Relaxed structures from a DFT study of interstitial Na at the Cd core of the 30° Shockley partial in CdTe (F-43m)

They can include metastable forms and reference structures, such as a clean host or a free molecule. Learned potentials proposed many of the starting structures, and made any amorphous part.

The defect in the dipole's cell (Cd288NaTe288, charge -3), relaxed in r2SCAN:
577
Lattice="24.8616 -22.7179 1.0841 23.4425 22.7179 -1.3517 0 0 18.5481" pbc="T T T"
Cd 33.183 11.875 -0.668
Te 30.524 10.885 -0.555
Te 27.895 7.089 -0.466
Cd 22.491 8.002 -0.455
Cd 30.56 8.054 -0.547
Te 22.483 10.847 -0.485
Cd 17.094 11.75 -0.549
Cd 25.158 11.806 -0.489
Te 17.135 14.605 -0.533
Te 25.178 14.646 -0.454
Cd 19.818 15.563 -0.455
Cd 27.853 15.62 -0.501
Cd 27.973 4.252 -0.378
Te 27.901 18.453 -0.409
Te 19.893 18.409 -0.348
Cd 22.579 19.382 -0.347
Cd 33.542 0.449 -0.16
Cd 25.518 0.472 -0.158
Cd 17.45 0.377 -0.06
Te 20.355 -4.25 0.126
Cd 23.015 -3.309 0.054
Cd 31.1 -3.327 0.089
Te 36.643 -4.151 0.158
Te 17.767 -8.036 0.349
Cd 36.606 -7.02 0.31
Cd 15.048 -3.245 0.345
Cd 12.42 -7.073 0.62
Te 9.74 -8.026 0.735
Te 12.402 -4.276 0.696
Cd 39.374 -3.349 0.661
Cd 37.313 0.719 0.737
Cd 7.137 -3.273 0.854
Te 47.606 -0.492 0.877
Cd 44.947 0.462 0.943
Te 7.238 -0.441 0.968
Cd 4.602 0.51 1.095
Te 39.803 -0.583 1.198
Te 4.873 3.342 1.334
Cd 7.594 4.262 1.34
Cd 39.889 4.349 1.351
Te 7.657 7.113 1.441
Te 39.932 7.171 1.422
Te 13.118 3.18 1.614
Cd 10.375 7.988 1.551
Cd 34.545 8.132 1.611
Te 34.532 10.949 1.642
Cd 13.071 11.805 1.632
Te 37.251 3.45 1.654
Te 15.764 7.035 1.73
Cd 15.777 4.17 1.779
Cd 31.997 4.264 1.795
Te 31.91 7.102 1.763
Cd 18.444 7.972 1.818
Cd 26.533 8.032 1.845
Te 18.451 10.826 1.778
Te 26.508 10.869 1.827
Cd 21.129 11.778 1.832
Cd 29.178 11.836 1.765
Te 29.185 14.668 1.809
Te 21.267 3.302 1.928
Te 29.339 3.303 1.937
Te 23.862 7.082 1.868
Te 21.163 14.624 1.861
Cd 23.841 15.588 1.869
Cd 26.585 19.41 1.919
Cd 13.59 0.309 1.979
Cd 23.935 4.242 1.953
Te 23.905 18.429 1.963
Te 35.021 -0.412 2.13
Cd 29.526 0.472 2.13
Te 26.872 -0.484 2.168
Cd 21.509 0.475 2.163
Te 18.872 -0.484 2.253
Te 24.382 -4.253 2.375
Te 32.516 -4.244 2.407
Cd 27.054 -3.318 2.358
Cd 35.187 -3.237 2.416
Te 21.705 -19.42 2.533
Cd 24.382 -18.445 2.455
Te 24.472 -15.605 2.537
Cd 27.156 -14.652 2.504
Te 27.181 -11.809 2.523
Cd 29.869 -10.872 2.535
Te 21.784 -8.027 2.544
Te 29.862 -8.025 2.485
Cd 24.456 -7.087 2.481
Cd 32.552 -7.098 2.534
Cd 19.009 -3.308 2.45
Cd 19.165 -14.626 2.634
Te 35.25 -11.864 2.616
Cd 21.821 -10.856 2.573
Te 37.948 -8.045 2.634
Te 16.372 -4.285 2.629
Te 19.148 -11.801 2.674
Cd 16.422 -7.097 2.675
Cd 13.774 -10.852 2.855
Te 13.755 -8.037 2.921
Cd 40.655 -7.183 2.876
Te 40.724 -4.335 2.976
Cd 11.126 -3.273 3.041
Cd 8.412 -7.068 3.059
Cd 43.413 -3.364 3.059
Te 8.443 -4.249 3.153
Te 11.189 -0.469 3.335
Te 43.706 -0.528 3.306
Cd 8.58 0.543 3.267
Te 3.278 -0.466 3.409
Cd 41.103 0.519 3.449
Cd 0.626 0.488 3.472
Te 41.201 3.341 3.66
Te 8.95 3.351 3.665
Cd 38.589 8.113 3.741
Cd 11.72 4.182 3.863
Cd 35.885 4.433 3.9
Te 11.703 7.047 3.893
Te 35.896 7.239 3.933
Cd 14.4 7.958 4.044
Te 14.411 10.829 3.964
Cd 33.18 11.884 3.963
Te 17.21 3.283 4.141
Cd 30.552 8.059 4.072
Te 30.523 10.891 4.076
Cd 17.099 11.751 4.097
Cd 25.16 11.809 4.146
Te 17.14 14.605 4.114
Cd 27.855 15.621 4.134
Te 33.301 3.337 4.161
Cd 19.88 4.222 4.235
Cd 27.971 4.259 4.236
Te 19.819 7.068 4.15
Te 27.89 7.094 4.164
Cd 22.495 8.009 4.183
Te 22.484 10.852 4.153
Te 25.18 14.648 4.183
Cd 19.825 15.555 4.186
Te 27.905 18.454 4.225
Cd 33.526 0.511 4.348
Te 25.31 3.306 4.279
Te 19.896 18.401 4.288
Cd 22.582 19.373 4.294
Te 14.902 -0.503 4.49
Te 22.87 -0.478 4.489
Te 30.891 -0.487 4.46
Cd 25.52 0.477 4.47
Cd 17.522 0.474 4.573
Cd 28.403 -18.436 4.741
Te 28.43 -4.251 4.685
Cd 23.025 -3.307 4.688
Cd 31.115 -3.323 4.699
Te 25.709 -19.394 4.769
Te 28.492 -15.592 4.82
Cd 31.192 -14.662 4.847
Cd 25.838 -10.865 4.841
Te 25.813 -8.025 4.801
Cd 28.494 -7.093 4.794
Te 20.369 -4.258 4.767
Te 36.624 -4.183 4.782
Cd 20.431 -18.434 4.87
Te 20.478 -15.6 4.947
Cd 23.153 -14.644 4.861
Te 23.158 -11.808 4.888
Te 31.219 -11.81 4.857
Cd 33.921 -10.901 4.933
Te 33.925 -8.035 4.861
Cd 20.434 -7.084 4.865
Cd 36.608 -7.057 4.932
Cd 15.028 -3.279 4.945
Cd 17.803 -10.861 4.999
Te 17.772 -8.041 4.989
Te 15.124 -11.785 5.163
Cd 12.422 -7.081 5.255
Cd 39.332 -3.387 5.264
Te 9.738 -8.017 5.371
Te 12.397 -4.274 5.355
Cd 7.143 -3.277 5.484
Te 47.64 -0.502 5.537
Te 7.256 -0.443 5.594
Cd 45.002 0.473 5.631
Te 39.633 -0.523 5.681
Cd 4.617 0.512 5.732
Cd 12.499 0.308 5.832
Te 4.882 3.343 5.97
Cd 7.61 4.257 5.997
Cd 39.962 4.377 5.986
Cd 37.253 0.784 6.132
Te 7.662 7.11 6.085
Te 39.927 7.187 6.059
Te 13.036 3.172 6.182
Te 37.251 3.537 6.239
Cd 10.385 7.97 6.232
Cd 34.53 8.157 6.244
Te 34.529 10.969 6.278
Cd 13.071 11.802 6.268
Cd 15.746 4.078 6.439
Cd 31.933 4.31 6.442
Te 15.741 6.972 6.371
Te 31.893 7.136 6.402
Te 18.443 10.805 6.42
Cd 29.177 11.837 6.399
Te 29.183 14.667 6.445
Te 23.863 7.084 6.504
Cd 18.413 7.946 6.461
Cd 26.532 8.035 6.479
Te 26.508 10.871 6.463
Cd 21.122 11.764 6.473
Te 21.163 14.613 6.503
Cd 23.842 15.58 6.51
Te 21.272 3.302 6.567
Te 29.304 3.306 6.573
Cd 23.936 4.246 6.584
Te 23.91 18.422 6.604
Cd 26.591 19.404 6.558
Te 34.878 -0.492 6.733
Te 26.869 -0.482 6.798
Cd 21.511 0.473 6.79
Cd 29.522 0.477 6.752
Te 18.876 -0.478 6.882
Te 24.383 -4.251 7.014
Te 32.501 -4.25 7.042
Cd 27.054 -3.316 6.99
Cd 24.403 -18.438 7.101
Cd 27.159 -14.649 7.141
Te 29.856 -8.025 7.12
Cd 24.457 -7.086 7.117
Cd 35.2 -3.354 7.069
Cd 18.992 -3.305 7.069
Te 21.726 -19.411 7.186
Te 24.475 -15.6 7.176
Te 27.18 -11.806 7.16
Cd 21.823 -10.854 7.211
Cd 29.867 -10.873 7.169
Te 21.785 -8.025 7.185
Cd 32.546 -7.108 7.162
Cd 19.171 -14.62 7.271
Te 35.252 -11.875 7.262
Te 19.148 -11.798 7.313
Te 37.953 -8.047 7.267
Cd 16.422 -7.079 7.303
Te 16.357 -4.273 7.259
Cd 13.776 -10.845 7.49
Cd 40.651 -7.151 7.503
Te 13.758 -8.031 7.559
Te 40.707 -4.29 7.594
Cd 8.409 -7.067 7.7
Cd 43.419 -3.365 7.686
Cd 11.089 -3.21 7.672
Te 8.43 -4.251 7.793
Te 43.609 -0.516 7.913
Cd 8.651 0.438 7.907
Te 3.297 -0.472 8.048
Cd 40.986 0.501 8.004
Cd 0.651 0.488 8.128
Te 11.24 -0.478 8.163
Te 8.933 3.29 8.313
Te 41.182 3.319 8.301
Cd 38.592 8.122 8.391
Cd 11.706 4.042 8.522
Cd 35.851 4.457 8.541
Te 11.713 6.955 8.546
Te 35.892 7.253 8.556
Te 14.406 10.822 8.598
Cd 33.177 11.888 8.606
Cd 14.383 7.949 8.668
Cd 30.537 8.075 8.72
Te 30.518 10.902 8.718
Cd 17.091 11.761 8.727
Te 17.13 14.62 8.741
Te 17.201 3.232 8.787
Te 33.271 3.371 8.789
Te 19.818 7.053 8.783
Te 27.881 7.1 8.803
Cd 22.493 7.999 8.821
Te 22.486 10.844 8.792
Cd 25.161 11.803 8.787
Te 25.182 14.642 8.823
Cd 19.821 15.559 8.818
Cd 27.857 15.616 8.775
Te 25.293 3.304 8.917
Cd 19.856 4.204 8.867
Cd 27.945 4.268 8.876
Te 19.891 18.408 8.918
Te 27.906 18.449 8.868
Cd 22.58 19.379 8.925
Te 14.867 -0.554 8.962
Cd 33.449 0.568 8.957
Te 22.85 -0.481 9.125
Te 30.86 -0.498 9.094
Cd 25.497 0.474 9.092
Cd 17.45 0.379 9.215
Te 28.418 -4.257 9.322
Cd 23.014 -3.312 9.323
Cd 31.101 -3.339 9.338
Te 25.718 -19.394 9.416
Cd 28.412 -18.436 9.378
Te 25.808 -8.031 9.439
Cd 28.489 -7.101 9.432
Te 20.353 -4.25 9.398
Te 36.634 -4.212 9.432
Cd 20.423 -18.439 9.511
Te 28.489 -15.592 9.458
Cd 23.146 -14.651 9.5
Cd 31.186 -14.659 9.481
Te 23.154 -11.814 9.526
Te 31.215 -11.808 9.492
Cd 25.833 -10.87 9.479
Te 33.916 -8.03 9.497
Cd 20.428 -7.075 9.502
Te 20.467 -15.606 9.586
Cd 17.801 -10.853 9.636
Cd 33.914 -10.893 9.563
Te 17.765 -8.033 9.622
Cd 36.608 -7.093 9.569
Cd 15.048 -3.244 9.62
Te 15.122 -11.779 9.8
Cd 12.422 -7.071 9.894
Cd 39.337 -3.37 9.908
Te 9.739 -8.016 10.009
Te 12.403 -4.274 9.97
Cd 7.141 -3.274 10.131
Te 47.595 -0.493 10.158
Te 7.248 -0.442 10.246
Cd 44.942 0.473 10.239
Te 39.566 -0.499 10.309
Cd 4.614 0.511 10.378
Te 4.877 3.343 10.613
Cd 7.598 4.263 10.615
Cd 39.952 4.365 10.638
Cd 37.173 0.837 10.674
Te 7.659 7.115 10.715
Te 39.918 7.177 10.702
Cd 10.377 7.99 10.825
Te 13.12 3.181 10.889
Te 37.22 3.57 10.86
Cd 34.53 8.15 10.889
Te 34.528 10.963 10.915
Cd 13.077 11.797 10.908
Te 15.764 7.038 11.005
Te 31.888 7.141 11.037
Te 18.451 10.83 11.05
Cd 29.178 11.836 11.049
Cd 15.779 4.173 11.055
Cd 31.908 4.32 11.107
Te 23.862 7.079 11.146
Cd 18.445 7.974 11.093
Cd 26.532 8.031 11.129
Te 26.509 10.868 11.106
Cd 21.131 11.777 11.107
Te 21.164 14.625 11.136
Te 29.186 14.667 11.088
Cd 23.844 15.587 11.144
Te 21.268 3.3 11.204
Te 29.283 3.308 11.203
Cd 23.935 4.24 11.234
Te 23.905 18.428 11.236
Cd 26.586 19.408 11.193
Te 34.829 -0.519 11.333
Cd 13.595 0.311 11.259
Te 26.826 -0.495 11.423
Cd 21.51 0.473 11.438
Cd 29.462 0.482 11.372
Te 18.872 -0.485 11.528
Te 24.372 -4.259 11.647
Cd 27.043 -3.325 11.631
Cd 24.391 -18.443 11.74
Te 32.457 -4.271 11.694
Cd 35.15 -3.448 11.695
Cd 19.009 -3.309 11.725
Te 21.71 -19.414 11.826
Te 24.468 -15.605 11.814
Cd 27.154 -14.657 11.78
Te 27.174 -11.814 11.798
Cd 21.816 -10.86 11.847
Cd 29.863 -10.885 11.81
Te 21.778 -8.03 11.817
Te 29.845 -8.038 11.76
Cd 24.45 -7.093 11.754
Cd 32.536 -7.133 11.809
Cd 19.161 -14.624 11.914
Te 35.251 -11.861 11.889
Te 19.141 -11.801 11.949
Te 37.957 -8.047 11.911
Te 16.372 -4.286 11.904
Cd 16.422 -7.097 11.951
Cd 13.775 -10.851 12.134
Cd 40.656 -7.144 12.143
Te 13.755 -8.037 12.196
Te 40.705 -4.281 12.234
Cd 8.414 -7.068 12.339
Cd 43.418 -3.357 12.32
Cd 11.128 -3.273 12.317
Te 8.445 -4.249 12.431
Te 43.579 -0.509 12.534
Cd 8.586 0.544 12.545
Te 11.194 -0.469 12.612
Te 3.277 -0.468 12.684
Cd 0.627 0.487 12.748
Cd 40.944 0.489 12.696
Te 8.953 3.353 12.941
Te 41.154 3.316 12.954
Cd 38.584 8.103 13.047
Cd 11.723 4.184 13.138
Cd 35.835 4.432 13.232
Te 11.704 7.051 13.168
Te 35.884 7.234 13.192
Te 14.41 10.835 13.245
Cd 33.182 11.88 13.25
Cd 14.401 7.962 13.32
Te 17.213 3.282 13.417
Te 33.248 3.342 13.409
Te 19.821 7.067 13.424
Te 27.89 7.091 13.447
Cd 30.552 8.059 13.38
Te 22.485 10.851 13.429
Te 30.523 10.89 13.361
Cd 17.098 11.762 13.364
Cd 25.161 11.808 13.426
Te 17.138 14.619 13.373
Cd 27.855 15.62 13.413
Cd 19.883 4.221 13.513
Cd 27.967 4.256 13.542
Cd 22.497 8.008 13.462
Te 25.18 14.647 13.459
Cd 19.825 15.566 13.456
Te 27.904 18.454 13.501
Cd 33.362 0.531 13.618
Te 25.308 3.301 13.562
Te 19.888 18.413 13.553
Cd 22.576 19.38 13.561
Na 36.793 -1.03 13.728
Te 30.77 -0.519 13.7
Te 14.907 -0.502 13.769
Te 22.867 -0.482 13.766
Cd 25.518 0.471 13.753
Cd 17.527 0.474 13.85
Cd 28.405 -18.436 14.019
Te 20.366 -4.263 14.042
Te 28.401 -4.27 13.962
Cd 23.022 -3.312 13.964
Cd 31.082 -3.341 14.015
Te 25.711 -19.396 14.052
Cd 20.389 -18.446 14.15
Te 28.491 -15.593 14.096
Cd 23.136 -14.655 14.138
Cd 31.192 -14.665 14.122
Te 31.218 -11.814 14.131
Cd 25.826 -10.877 14.117
Te 25.798 -8.038 14.077
Te 33.92 -8.036 14.141
Cd 20.431 -7.088 14.141
Cd 28.478 -7.11 14.074
Te 36.659 -4.189 14.089
Te 20.459 -15.611 14.224
Te 23.146 -11.819 14.163
Cd 33.921 -10.906 14.208
Cd 36.614 -7.117 14.221
Cd 15.03 -3.279 14.221
Cd 17.798 -10.867 14.279
Te 17.769 -8.047 14.264
Te 15.12 -11.794 14.44
Cd 12.422 -7.082 14.532
Te 9.739 -8.021 14.649
Te 12.398 -4.275 14.63
Cd 39.449 -3.303 14.597
Cd 7.142 -3.277 14.76
Te 47.592 -0.493 14.787
Te 7.256 -0.444 14.868
Cd 44.939 0.473 14.852
Te 39.51 -0.45 14.975
Cd 4.617 0.51 15.006
Cd 12.502 0.308 15.11
Te 4.885 3.342 15.246
Cd 7.611 4.258 15.272
Cd 39.839 4.327 15.292
Te 39.915 7.151 15.346
Te 7.663 7.111 15.361
Te 13.037 3.172 15.457
Te 37.187 3.428 15.456
Cd 10.385 7.971 15.507
Cd 34.543 8.127 15.54
Te 15.741 6.973 15.646
Te 34.532 10.945 15.554
Cd 13.069 11.808 15.552
Cd 15.747 4.078 15.712
Te 31.907 7.099 15.683
Cd 18.412 7.948 15.732
Te 18.442 10.809 15.686
Te 26.509 10.867 15.741
Cd 21.119 11.77 15.745
Cd 29.179 11.834 15.684
Te 29.182 14.665 15.723
Te 21.277 3.3 15.846
Cd 31.981 4.263 15.797
Te 23.867 7.08 15.782
Cd 26.538 8.03 15.767
Te 21.159 14.619 15.774
Cd 23.838 15.587 15.781
Cd 26.585 19.407 15.829
Te 34.682 -0.518 15.913
Te 29.326 3.298 15.859
Cd 23.942 4.241 15.872
Te 23.902 18.428 15.872
Te 26.864 -0.488 16.082
Cd 21.52 0.471 16.073
Cd 29.521 0.47 16.059
Te 18.883 -0.479 16.16
Te 24.375 -4.258 16.291
Te 32.468 -4.29 16.33
Cd 18.993 -3.307 16.345
Cd 27.045 -3.321 16.276
Cd 24.377 -18.446 16.373
Te 24.464 -15.607 16.449
Cd 27.15 -14.659 16.415
Te 27.171 -11.817 16.434
Cd 29.859 -10.891 16.446
Te 29.84 -8.045 16.396
Cd 24.45 -7.092 16.395
Cd 35.14 -3.326 16.365
Te 21.698 -19.415 16.456
Te 35.252 -11.873 16.539
Cd 21.814 -10.863 16.488
Te 21.779 -8.033 16.46
Cd 32.53 -7.137 16.454
Te 16.358 -4.276 16.534
Cd 19.149 -14.638 16.555
Te 19.141 -11.812 16.589
Te 37.951 -8.039 16.568
Cd 16.422 -7.082 16.58
Cd 37.213 0.791 16.63
Cd 13.773 -10.851 16.77
Te 13.758 -8.037 16.834
Cd 40.659 -7.165 16.777
Te 40.737 -4.313 16.898
Cd 11.088 -3.21 16.947
Cd 8.409 -7.07 16.978
Cd 43.433 -3.346 16.969
Te 8.43 -4.253 17.068
Te 43.611 -0.506 17.161
Cd 8.65 0.437 17.182
Te 3.279 -0.468 17.312
Te 11.239 -0.479 17.439
Cd 40.944 0.424 17.369
Cd 0.626 0.486 17.376
Te 8.933 3.289 17.588
Te 41.137 3.278 17.573
Cd 38.579 8.112 17.67
Cd 11.705 4.042 17.796
Te 11.712 6.954 17.82
Te 35.899 7.214 17.841
Cd 36.002 4.396 17.853
Cd 14.382 7.948 17.942
Te 14.406 10.819 17.875
Te 17.201 3.23 18.06
Te 33.375 3.289 18.068
Cd 19.855 4.205 18.14
Te 19.816 7.055 18.054
Te 14.867 -0.556 18.233
Te 25.312 3.302 18.199
Te 22.866 -0.478 18.408
Te 30.876 -0.496 18.382
Cd 28.404 -18.437 18.648
Te 28.419 -4.262 18.599
Te 25.71 -19.396 18.68
Te 28.489 -15.593 18.73
Te 25.806 -8.035 18.714
Cd 28.487 -7.102 18.711
Cd 20.359 -18.464 18.782
Cd 23.135 -14.661 18.774
Cd 31.185 -14.657 18.756
Te 23.151 -11.822 18.8
Te 31.219 -11.806 18.768
Cd 25.829 -10.875 18.754
Cd 33.919 -10.885 18.841
Te 33.93 -8.025 18.776
Cd 20.428 -7.076 18.778
Te 20.461 -15.625 18.859
Cd 17.801 -10.856 18.913
Te 15.124 -11.785 19.075
